1. N on Si's site near the interface of SiO2 on Si(001), 2.9 Å into the Si from interface 2, at a site bonded to 4 Si: HSE06 (remark: one site in one model; this method missed its lab check) ε(+1/0) − E_VBM, Si 0.14 eV, separation of the Si conduction-band bottom from the +1/0 charge-state transition level, E_CBM − ε 0.99 eV, ε(+1/0) − E_VBM, a-SiO2 3.99 eV, (+1/0) charge transition level below the CBM of amorphous SiO2 3.48 eV, ε(0/-1) − E_VBM, Si 0.87 eV, separation of the Si conduction-band bottom from the 0/-1 charge-state transition level, E_CBM − ε 0.26 eV